| Crystal | Symmetry | Theory | ΔHf [eV atom⁻¹] |
|---|---|---|---|
| tetragonal LaIr₂Al₂ | P4/nmm, tetragonal | r²SCAN | -0.97 |
| monoclinic Si₂SeS | P2₁/m, monoclinic | r²SCAN+rVV10 | -0.21 |
| orthorhombic Sr₂Y₂O₅ | Cmce, orthorhombic | HSE | -3.19 |
| tetragonal Tb₂Fe₃Si₅ | P4/mnc, tetragonal | r²SCAN | -0.57 |
| Sc7Ge2Te2 | Imm2 | r²SCAN | -0.91 |
| orthorhombic V₆Mo₅Rh | Immm, orthorhombic | r²SCAN | -0.22 |
| tetragonal NiNb₂O₆ (nickel niobate) | P4₂/mnm, tetragonal | r²SCAN+U | -2.62 |
| tetragonal AgGaSnSe₄ | I4̄, tetragonal | HSE06+D3 | -0.48 |
| trigonal Sc₃TeI₇ | P3m1, trigonal | r²SCAN+rVV10 | -1.42 |
| monoclinic Ta₄Mo₃ | C2/m, monoclinic | r²SCAN | -0.18 |
| Li4Th3Si4 | Immm | r²SCAN | -0.55 |
| tetragonal SrBiSe₂F | P4/nmm, tetragonal | r²SCAN+rVV10 | -1.98 |
| rhombohedral KHoO₂ | R3̄m, rhombohedral | r²SCAN+rVV10 | -3.11 |
| orthorhombic Ag₂HgGeSe₄ | Pmn2₁, orthorhombic | HSE | -0.31 |
| Mg3(BO3)F3 | P63/m | r²SCAN | -3.36 |
| tetragonal CdZn₄Se₅ | I4̄m2, tetragonal | HSEsol | -0.83 |